We ran r2SCAN+rVV10 on the band of the C-H stretch of CH bonded to two C and Ru (5 modes per cell) at the reacting site after the step RuCp2 → Ru(C5H5)* + C5H5* on clean W(110) surface (in-plane cell area of 1.1 nm²) (remark: the product may have lower forms) and found that its mean bond length ⟨r⟩ of the stretching bonds is 1.081 Å and its longitudinal interatomic force constant (Cartesian IFC) of the bond is 33.9 eV/Å².
We ran r2SCAN+rVV10 on a C atom (in C2H8N, which has no bond to the surface; bonded to 3 H and N; one of 2 alike) of reacted HNMe2 (turned into C2H8N (with H from the slab, with no bond to the surface)) on surface-hydroxylated anatase TiO2(001) (4.7 OH_t/nm²) (at a coverage of 0.78/nm²) (remark: the real surface's full reconstruction is left out; other products may be lower) and found that its carbon–hydrogen bond length is 1.09 Å, its carbon–nitrogen bond length is 1.48 Å and its vertical distance above the highest heavy atom of the adsorbate-free surface is 2.5 Å.
When an O atom (neighbours Zn at 2.01 Å (which has 5 O), Zn at 2.03 Å (4 O), Zn at 2.12 Å (4 O), In at 2.13 Å (6 O)) in amorphous In-Zn oxide (In:Zn = 1:2) (defect-free, quenched sample 7, 1 eV broadening, energy scale calibrated to ZnO's measured peak) is calculated with LAK with a full core hole on r2SCAN geometries (remark: not checked against measurements; a learned potential made the glass), the O K-edge XANES peak height (absolute cross section, peak 1 of 2) is 1.23 Mb and the oxygen K-edge photoabsorption cross section at peak 2 of 2 is 0.53 Mb.
When a single Mg adatom on clean TiC(100) is calculated with RPBE (remark: the same calculation in r2SCAN+rVV10 missed its lab check on barriers), the activation energy for adatom hopping along the easiest direction is 0.204 eV.
We ran r²SCAN on interstitial C in TiB2 in P6/mmm (most stable site, C next to 2 B, host B displaced off the lattice sites, C taken from diamond) (remark: not checked against measurements) and found that its dissolution energy neglecting zero-point vibrations is 6.20 eV.
When the reaction of Si(OH)F2-OH with HF and HCl in water that cleaves its Si-O bond (1 M pre-complexed etchant, +3 explicit H2O, associative route) is calculated with ωB97M-V/SMD//B3LYP-D4 (remark: this method missed its lab check), the overall free-energy barrier ΔG‡ (25 °C, largest climb from the reactants or any earlier minimum) is 39.7 kJ/mol and the common logarithm of the transition-state theory (TST) rate per bond per second with 1 molar pre-associated etchant at 25 °C is 5.8.
We ran HSE on the aluminum–zinc complex (Al_Ga–Zn_Ga) in α-GaN (M_tot = 1 μ_B at q = 0, M_tot = 0 μ_B at q = -1) (remark: such values missed their lab check) and found that its effective vibrational energy ħΩ of the charge 0 state along the 0/-1 configuration coordinate is 25 meV, its reorganisation energy λ for q = -1, starting at the q = 0 equilibrium geometry is 0.59 eV, its mean number of phonons emitted (Huang–Rhys factor) on relaxing in charge state -1 from the charge 0 geometry is 13, its effective vibrational energy ħΩ of the charge -1 state along the 0/-1 configuration coordinate is 39 meV and its emission FWHM at 0 K for electron capture in charge state 0 is 0.43 eV.
We ran RPBE on rescaled r2SCAN geometries on a free-standing [110] NW (diameter 0.77 nm) of Ru2Al3 in #139 (15 atoms per unit cell, composition Al9Ru6) (remark: not checked against measurements) and found that its excess energy with respect to bulk at 0 K is 0.865 eV/atom and its effective surface energy γ_eff at 0 K (excess energy per nominal area) is 1.93 J/m².